## C6H10N4 [P21/c]
r2SCAN+rVV10 shifted to the HSE06 gap results
onset of direct absorption at 1 per μm: 3.88 eV
computed onset above band gap: 0.09 eV
onset of direct absorption at 10 per μm: 4.11 eV
direct absorption at 589 nm: 0.00 per μm
efficiency of an ideal solar cell 0.5 μm thick by direct absorption: 0.1 %